Calculated properties

Ba2 O6 Sn1 Ti1 [P4mm, no. 99]
functional: PBEsol+U
cell volume per atom: 13.6 Å^3/atom

C4 Si3 Ti1 [P3m1, no. 156], uniaxial ε_[11-20] = -4.5%, ε⊥ = 0
functional: DFT-LDA
CBM effective mass: 0.46 m₀

SiGe [Imm2]
functional: DFT (PBE)
polycrystalline shear modulus in the Voigt-Reuss-Hill approximation: 55.17 GPa
VRH-averaged elastic modulus E: 132.7 GPa
Poisson's ratio νH in the Hill approximation: 0.202
Vickers hardness predicted by an empirical model: 8.330 GPa
longitudinal wave velocity of the polycrystalline aggregate: 6.231 km s⁻¹

B1 strontium monotelluride
functional: DFT (r2SCAN)
unit cell dimension a: 6.712 Å
crystallographic density Dx: 4.728 g/cm^3
average nearest-neighbor distance: 3.356 Å
experimental value: a = 6.659 Å (rock-salt (B1)), density 4.83 g/cm³ (rock-salt)

Cu2 Ge1 O6 Sn1 [R3, no. 146]
functional: MACE-MPA-0 (machine-learned potential)
enthalpy of formation: -1.24 eV atom⁻¹

Hf1 N5 Ti2 Zr2 [R3m, no. 160], ε_biax = +1.6% in the (0001) plane
functional: DFT (PBEsol)
unit cell dimension a: 3.173 Å
c-axis length: 37.65 Å
crystallographic density Dx: 7.992 g/cm^3
average nearest-neighbor distance: 2.207 Å
shortest bond length from Ti to its first coordination sphere: 2.147 Å
d_max from Ti to its first coordination shell: 2.205 Å

Al2 As3 Ga2 P1 [R3m, no. 160]
functional: SevenNet-0 (machine-learned potential)
cell volume per atom: 22.9 Å^3/atom

CdI2 (cadmium diiodide), atomically thin sheet, -1% in-plane biaxial strain
functional: DFT (r2SCAN)
CBM depth below vacuum: 3.73 eV